Calculated properties

harmonic transition-state theory on RPBE//rev-vdW-DF2 gives the reaction Al(CH3)2* → Al(CH3)* + CH3* on Al/Cu-terminated θ-CuAl2(101) a log10 of the forward rate constant in s⁻¹ at 200 °C of 5.0, a log10 of the forward rate constant in s⁻¹ at 300 °C of 6.1, a log10 of the forward rate constant in s⁻¹ at 400 °C of 6.9 and a common logarithm of the rate constant of the back reaction in s⁻¹ per site, at 300 °C and unit coverages of 5.7.

harmonic transition-state theory on rev-vdW-DF2 predicts that the reaction Ru(acac)3* → Ru(CH3C(O)CHC(CH2)O)(acac)2* + H* on Ru(10-15) precovered with 10.6 B per nm² (1.69 nm² cell, acac: acetylacetonate) (remark: this method missed its lab check on clean surfaces' barriers; the surface itself rearranges; the program warned about an electronic state; the search may have missed a lower arrangement of the layer; may be too fast, as any rise to the separated fragments isn't counted) has a log10 of the forward rate constant in s⁻¹ at 200 °C of 9.2, a log10 of the forward rate constant in s⁻¹ at 300 °C of 9.9 and a log10 of the forward rate constant in s⁻¹ at 400 °C of 10.4.

harmonic transition-state theory on RPBE//rev-vdW-DF2 gives the reaction Rh(acac)(cod)* → Rh(cyclo[CCH2CH2CHCHCH2CH2CH])(acac)* + H* on Rh(211) precovered with 4.5 Si per nm² (1.78 nm² cell, acac: acetylacetonate, cod: 1,5-cyclooctadiene) (remark: may be too fast, as any rise to the separated fragments isn't counted) a log10 of the forward rate constant in s⁻¹ at 200 °C of 3.0, a log10 of the forward rate constant in s⁻¹ at 300 °C of 4.8, a log10 of the forward rate constant in s⁻¹ at 400 °C of 6.1 and a log10 of the reaction probability per gas-surface collision at 300 °C of -13.8.

harmonic transition-state theory on rev-vdW-DF2 gives MoOCl4(ads) → MoOCl3(ads) + Cl(ads) on Mo(321) at an Al precoverage of 5.4 nm⁻² (slab cell with a surface area of 1.11 nm²) (remark: this method missed its lab check on clean surfaces' barriers; an adsorbed state may be short-lived; it may split as it lands; may be too fast, as any rise to the separated fragments isn't counted) a log10 of the forward rate constant in s⁻¹ at 200 °C of 12.3, a log10 of the forward rate constant in s⁻¹ at 300 °C of 12.4 and a log10 of the forward rate constant in s⁻¹ at 400 °C of 12.4.

harmonic transition-state theory on rev-vdW-DF2 predicts that the dissociation of adsorbed AlH(CH3)2F into adsorbed Al(CH3)2F and H on the Al/Ru-terminated RuAl(110) surface (remark: this method missed its lab check on barriers; the saddle has no imaginary mode on a rigid slab; the saddle is mainly another motion than the bond's breaking) has a log10 of the forward rate constant in s⁻¹ at 200 °C of 12.4, a log10 of the forward rate constant in s⁻¹ at 300 °C of 12.4, a log10 of the forward rate constant in s⁻¹ at 400 °C of 12.4 and a common logarithm of the rate constant of the back reaction in s⁻¹ per site, at 300 °C and unit coverages of 6.5.

harmonic transition-state theory on optB88-vdW//rev-vdW-DF2 gives the Al(CH3)2ClI* → Al(CH3)ClI* + CH3* step on Al-terminated D0₂₃ ZrAl3(110) (remark: the same calculation in rev-vdW-DF2 missed its lab check on barriers) a log10 of the forward rate constant in s⁻¹ at 200 °C of 2.1, a log10 of the forward rate constant in s⁻¹ at 300 °C of 4.0, a log10 of the forward rate constant in s⁻¹ at 400 °C of 5.3 and a common logarithm of the rate constant of the back reaction in s⁻¹ per site, at 300 °C and unit coverages of 0.7.

harmonic transition-state theory on rev-vdW-DF2 predicts that BH3(ads) → BH2(ads) + H(ads) on Ir(211) at a F precoverage of 14.6 nm⁻² (slab cell with a surface area of 1.09 nm²) (remark: this method missed its lab check on clean surfaces' barriers; the layer rearranges into a higher form than its reference, and a lower one may exist; the layer has a lower arrangement that the search missed; the barrier may be far too high, as the path may not begin at the reactant's lowest pose; the saddle has no imaginary mode on a rigid slab; the saddle is mainly another motion than the bond's breaking) has a log10 of the forward rate constant in s⁻¹ at 200 °C of 10.1, a log10 of the forward rate constant in s⁻¹ at 300 °C of 10.6 and a log10 of the forward rate constant in s⁻¹ at 400 °C of 11.0.

harmonic transition-state theory on RPBE//rev-vdW-DF2 predicts that the bond scission of adsorbed Al(C2H5)3Cl that gives Al(C2H5)2Cl* and C2H5* on the Al-terminated (100) surface of NiAl has a log10 of the forward rate constant in s⁻¹ at 200 °C of 10.0, a log10 of the forward rate constant in s⁻¹ at 300 °C of 10.4, a log10 of the forward rate constant in s⁻¹ at 400 °C of 10.8 and a common logarithm of the rate constant of the back reaction in s⁻¹ per site, at 300 °C and unit coverages of 2.5.

harmonic transition-state theory on r²SCAN+rVV10//rev-vdW-DF2 gives MoF6* → MoF5* + F* on the Si-terminated tetragonal MoSi2(112) surface with 3.2 N(CH3)2/nm² preadsorbed (slab cell with a surface area of 1.24 nm²) (remark: the same calculation in rev-vdW-DF2 missed its lab check on clean surfaces' barriers; the saddle is mainly another motion than the bond's breaking; may be too fast, as any rise to the separated fragments isn't counted) a log10 of the forward rate constant in s⁻¹ at 200 °C of 6.1, a log10 of the forward rate constant in s⁻¹ at 300 °C of 7.2 and a log10 of the forward rate constant in s⁻¹ at 400 °C of 7.9.

harmonic transition-state theory on optB88-vdW//rev-vdW-DF2 gives TiF4* + SiI3* → TiF3* + SiFI3* on Si/Ti-terminated C54-phase TiSi2(131), indexed in the a < b < c setting (remark: the same calculation in rev-vdW-DF2 missed its lab check on barriers; only an estimate, as no saddle converged) a 200 °C forward rate constant per site at unit coverages, log10(k/s⁻¹) of -3.4, a 300 °C forward rate constant per site at unit coverages, log10(k/s⁻¹) of -0.7 and a 400 °C forward rate constant per site at unit coverages, log10(k/s⁻¹) of 1.2.

harmonic transition-state theory on rev-vdW-DF2 gives Al(CH3)2Cl* → Al(CH3)2* + Cl* on η2-CuAl(001) (Al/Cu-terminated, axis convention b < c < a) (remark: this method missed its lab check on barriers) a log10 of the forward rate constant in s⁻¹ at 200 °C of 8.4, a log10 of the forward rate constant in s⁻¹ at 300 °C of 9.2, a log10 of the forward rate constant in s⁻¹ at 400 °C of 9.8, a common logarithm of the rate constant of the back reaction in s⁻¹ per site, at 300 °C and unit coverages of 10.1 and a log10 of the reaction probability per gas-surface collision at 300 °C of 0.0.